Simulation summary

r2SCAN with semicore states run on amorphous In-Ga-Zn oxide (In:Ga:Zn = 2:1:2), Zn atom (bonded to 4 O at 1.92 to 2.08 Å), defect-free, quenched sample 6 (remark: such values missed their lab check; a learned potential made the glass) finished: ⁶⁷Zn quadrupolar coupling constant C_Q = -19.4 MHz
r2SCAN with semicore states run on amorphous In-Zn oxide (In:Zn = 1:5), Zn atom (bonded to 4 O at 1.93 to 2.09 Å), defect-free, quenched sample 4 (remark: such values missed their lab check; a learned potential made the glass) finished: ⁶⁷Zn quadrupolar coupling constant C_Q = -25.7 MHz
LAK on r2SCAN geometries run on amorphous In-Zn oxide (In:Zn = 1:3), Zn atom (bonded to 4 O; to 5 O without the defect; 2.26 Å from the defect) at an O vacancy with one H 2.1 Å away (charge -1; as H on metal; the missing O was bonded to 2 In and 2 Zn; the metals nearest to the vacant site are Zn at 1.7 Å, In at 2.0 Å, Zn at 2.3 Å, In at 2.6 Å and Zn at 2.6 Å) (remark: such values missed their lab check; a learned potential made the glass; it may ionize in a larger cell; metals trap two of the electrons, and in HSE06 such forms are almost never as stable as charge +1) finished: ⁶⁷Zn quadrupolar coupling constant C_Q = -12.9 MHz
LAK on r2SCAN geometries run on a-In–Ga–Zn–O with cation ratio In:Ga:Zn = 3:2:1, Zn atom (bonded to 4 O at 1.92 to 2.07 Å), pristine structure from quench run 5 (remark: such values missed their lab check; a learned potential made the glass) finished: ⁶⁷Zn quadrupolar coupling constant C_Q = 23.2 MHz